Computed values

rhombohedral AuCrO2 (#166), using the AgCrO2 cell parameters / PBEsol / max. atomic spin moment ms: 2.797 Bohr magnetons